{"formula": "clean W(110)", "case": "full inhibitor layer of pyrrole (bound by pyrrole → C4H4N* + ½ H2), in-plane cell area 1.48 nm², areal density of 4.7 molecules/nm²", "xc": "r2SCAN+rVV10", "remark": "the full layer is unfavourable at 200 °C and 100 Pa", "work function (WF) [eV]": 3.49}
{"formula": "pair of neutral Ru and Cs atoms in vacuum", "case": "lowest electronic state found, head-on collision, vs. center-of-mass energy", "xc": "scalar-relativistic PBE0", "remark": "not checked against measurements", "minimum internuclear distance at a collision energy of 1 eV [Å]": 2.025, "minimum internuclear distance at a collision energy of 3 eV [Å]": 1.903, "minimum internuclear distance at a collision energy of 10 eV [Å]": 1.714, "minimum internuclear distance at a collision energy of 30 eV [Å]": 1.496, "minimum internuclear distance at a collision energy of 100 eV [Å]": 1.226, "minimum internuclear distance at a collision energy of 300 eV [Å]": 0.978}
{"formula": "gas-phase reaction [ZnMeCl]2 → 2 ZnMeCl", "xc": "r2SCAN-D4//PBE0-D3(BJ)", "remark": "not checked against measurements", "Δ_dissH(298 K) [kJ/mol]": 67.7}
{"formula": "amorphous InGaZnO4 (cooled at 3 K/ps)", "case": "O atom (bonded to 1 In, 1 Ga and 2 Zn; 2.49 Å from the defect) at an O vacancy holding two H (charge +2; as one H on metal and a hydroxyl; the missing O was bonded to 3 Ga; nearest metals Ga at 1.6 Å, Ga at 2.1 Å, Ga at 2.7 Å, Ga at 2.9 Å and In at 3.4 Å)", "xc": "r²SCAN", "remark": "not checked against measurements; a learned potential made the glass; includes a lasting rearrangement of the glass; without the cell's charged background, about 0.2 eV higher per unit of positive charge; with the core hole its sign may differ", "ΔEB(O 1s, initial state) with respect to the pristine-film O average [eV]": 0.24, "ΔEB(O 1s, initial state) with respect to the same site in the defect-free cell [eV]": -0.02}
{"formula": "gaseous CHBr2", "case": "name: dibromomethyl radical", "xc": "ωB97M-V//ωB97X-D3(BJ)", "remark": "not checked against measurements", "ionization energy without geometry relaxation [eV]": 8.29, "vertical EA [eV]": 0.66, "adiabatic electron affinity [eV]": 1.69, "anion vertical detachment energy [eV]": 2.76}
{"formula": "reaction RhF6(g) + Al(CH3)3(g) + 3 H2(g) → RhAl(s) + 3 CH3(g) + 6 HF(g)", "xc": "RPBE//rev-vdW-DF2", "remark": "this method missed its lab check, putting depositions too far uphill", "ΔE_elec of reaction [eV]": -4.47, "Gibbs free energy of reaction at 200 °C and 1 bar partial pressure of each gas [eV]": -7.12, "Gibbs free energy of reaction at 300 °C and 1 bar partial pressure of each gas [eV]": -7.70, "Gibbs free energy of reaction at 400 °C and 1 bar partial pressure of each gas [eV]": -8.27}
{"formula": "surface reaction Mo(NH)I4(ads) → Mo(HI)NI3(ads) on Mo/N-terminated β-Mo2N(001)", "xc": "r2SCAN+rVV10//rev-vdW-DF2", "remark": "this method puts whole depositions too far uphill; a pose with a barely broken bond is lower; close to its periodic image, so may depend on the cell's size; a bond is so stretched that an adsorbate may be little more than its pieces", "reaction energy relative to isolated adsorbed species, without coadsorbate interactions [eV]": 1.92}
{"formula": "sinoite (disilicon dinitride oxide)", "case": "oxygen-vacancy pair (ON–VN), most stable configuration of each charge state", "xc": "HSE06", "remark": "the supercell may bias an open shell's anisotropy; not checked against measurements", "hydrostatic strain-induced shift in formation energy for charge state q = -1 at ΔV/V = -1.5%, with EF at the valence band maximum [meV]": 53, "hydrostatic strain-induced shift in formation energy for charge state q = -1 at ΔV/V = +1.5%, with EF at the valence band maximum [meV]": -59, "strain-induced shift in formation energy under -2% in-plane biaxial strain on (001), q = -1, EF = E_VBM [meV]": 250, "strain-induced shift in formation energy under +2% in-plane biaxial strain on (001), q = -1, EF = E_VBM [meV]": -328, "ΔEf (q = -1, EF = E_VBM) at -1% strain under uniaxial stress along [100] [meV]": -20, "ΔEf (q = -1, EF = E_VBM) at +1% strain under uniaxial stress along [100] [meV]": 5}
{"formula": "half-Heusler MgAuSn", "xc": "RPBE", "remark": "not checked against measurements", "total EPC strength λ": 0.340, "transport e-ph coupling strength λtr": 0.315, "logarithmic average phonon frequency ω_log [meV]": 10.7}
{"formula": "rearranged form of amorphous SiO2 with F", "case": "one impact of a neutral 5 eV H atom, incident along the normal, on a line that passes 0.56 Å from F 1.4 Å below the top and 0.92 Å from Si 2.3 Å below the top, slab at 0 K", "xc": "r2SCAN molecular dynamics", "remark": "one trajectory, not a mean; a learned potential made the glass", "maximum F recoil energy in the slab [eV]": 0.51}
{"formula": "the reaction Si2H6* → SiH3SiH2* + H* on Ru(0001) precovered with 11.8 Si per nm²", "case": "1.02 nm² cell", "xc": "optB88-vdW//rev-vdW-DF2", "remark": "the same calculation in rev-vdW-DF2 missed its lab check on clean surfaces' barriers; the surface itself rearranges; the layer rearranges into a lower form than its reference; the layer has a lower arrangement that the search missed", "reverse activation barrier from the separately adsorbed products [eV]": 1.71}
{"formula": "gaseous BeBr2", "case": "name: beryllium dibromide", "xc": "ωB97X-D3(BJ)", "zero-point energy [eV]": 0.104}
{"formula": "cubic diamond (carbon)", "case": "substitutional beryllium (BeC)", "xc": "r2SCAN with HSE06 band edges", "remark": "an unsure finite-size correction; such peaks were too low in GaN", "emission maximum assuming radiative electron capture by a center of charge -1 [eV]": 2.68}
{"formula": "monoclinic HfO2", "sg": "P21/c", "case": "interstitial Rh, net spin 1 μB at charge +4 and 0 μB at charge +3", "xc": "r²SCAN", "remark": "an unsure charge correction; one charge would lose its carrier to a band; the host also self-traps holes; from an extrapolated curve; such barriers missed their lab check, and real ones can be far lower", "Eb (Marcus), hole capture, q = +3 [eV]": 0.28}
{"formula": "GaAs (gallium(III) arsenide)", "sg": "No. 216", "case": "Si_As at the As core of the Frank partial bounding an intrinsic stacking fault, 1/3⟨111⟩ partial dislocation, line along ⟨110⟩, fault in the (111) plane, core configuration of lowest energy found, periodic images of the defect 16.0 Å apart along the line", "xc": "HSE06 on r2SCAN geometries", "remark": "not checked against measurements", "lowest-formation-energy charge state in the dislocation core, EF at midgap [e]": -1, "lowest-formation-energy charge state in the bulk crystal, EF at midgap [e]": -1}
{"formula": "H/Si(100)-(2×1) at 1 ML coverage (one H on each dimerized Si)", "case": "band of the umbrella of CH3 bonded to O (mixed with the antisymmetric deformation of CH3 bonded to O; 3 modes per cell) at the reacting site after the step Si-H* + Si(nPr)(OMe)3 → Si-Si(nPr)(OMe)2* + MeOH, cell area 1.2 nm²", "xc": "r2SCAN+rVV10", "remark": "the product may have lower forms", "intensity-weighted ⟨ν̃_harm⟩ [1/cm]": 1462}
{"formula": "the reactant complex of the gas-phase ligand exchange AlH(CH3)2 + AlCl3 → AlH(CH3)Cl + Al(CH3)Cl2", "case": "singlet", "xc": "PW6B95-D3(BJ)//ωB97X-D3(BJ)", "remark": "not checked against measurements", "enthalpy minus the summed enthalpies of the isolated reactants, all at 298 K [kJ/mol]": -152.8}
{"formula": "near-interface oxygen vacancy in a-Al2O3/a-InGaZn4O7", "case": "3.0 Å from interface 1 in a-Al2O3, coordinated by 3 Al", "xc": "HSE06", "remark": "one site in one model; one charge is only metastable; the defect moves or rebonds away from this site; includes a wider rearrangement of the stack; not converged with the cell's size; a lower structure may be missing; this method missed its lab check", "(+2/+1) charge transition level above the a-InGaZn4O7 VBM [eV]": 4.89, "trap depth below the conduction band of amorphous InGaZn4O7, +2/+1 transition [eV]": -2.42, "(+2/+1) charge transition level above the a-Al2O3 VBM [eV]": 4.91, "trap depth below the conduction band of amorphous Al2O3, +2/+1 transition [eV]": 0.53}
{"formula": "polar o-phase (Pca21) ZrO2 (111) film with 5 layers of metal ions and vacuum on both sides", "case": "P along c, adsorption of 2 OH⁻ on the P+ surface and 2 H⁺ on the P− surface per 46 Å²", "xc": "PBEsol on r2SCAN+rVV10 geometries", "remark": "not checked against measurements; includes the effect of the field from its faces' net charge", "surface excess energy per unit area relative to the parent crystal and gaseous H2O at 0 K, averaged over both sides [J/m2]": 0.685, "E_rel w.r.t. monoclinic P21/c bulk and H2O(g) at 0 K [meV per cation]": 248.0, "adsorption energy ΔE_ads of H2O on the bare slab, normalized per pair of surface charges added (negative if stabilizing) [eV]": -1.731}
{"formula": "monoclinic P21/c Hf0.5Zr0.5O2 doped with 12.5% Ce on the cation sites", "case": "0% biaxial strain relative to the polar phase's (001) plane, lowest-energy orientation for this phase, one Hf14Zr14Ce4O64 SQS cell", "xc": "r2SCAN+rVV10", "ECN of Ce": 6.7, "average bond length of Ce [Å]": 2.252, "ECN of Hf": 6.7, "average bond length of Hf [Å]": 2.132, "ECN of Zr": 6.7, "average bond length of Zr [Å]": 2.144}
{"formula": "the gas-phase dissociation WSF2 → WSF + F", "xc": "r2SCAN-D4//ωB97X-D3(BJ)", "remark": "not checked against measurements", "BDE(0 K) [eV]": 6.11}
{"formula": "polar orthorhombic (Pca21) HfO2 with uncompensated vacancies on 1.56% of the O sites", "case": "(001) film at +2% biaxial strain, Hf32O63 cell", "xc": "r2SCAN+rVV10", "remark": "not checked against measurements", "a-axis lattice parameter [Å]": 5.334, "b [Å]": 5.117, "cell parameter c [Å]": 4.976}
{"formula": "complexation reaction [MoO2(OH)2(H2O)] + C2H2O4 ⇌ [MoO2(C2O4)(H2O)2] + H2O in aqueous medium", "case": "ligand, in any protonation state: oxalate", "xc": "PBE0-D3(BJ)/SMD//B3LYP-D4 with no outer waters", "remark": "not checked against measurements, and ωB97M-V/SMD's mean absolute error on binding constants is 8.1 log units", "log_10 K (25 °C)": 0.5}
{"formula": "amorphous ZrB2 with one added Cu atom", "case": "optimized from starting points in the largest free-volume pockets, avg. over sites", "xc": "RPBE on r2SCAN geometries", "remark": "the same calculation in r2SCAN missed its lab check; a learned potential made the glass; single hops understate the barrier to diffusion", "smallest single-jump activation barrier [eV]": 1.79, "transition-state solution energy for the easiest hop, relative to bulk copper [eV]": 1.96}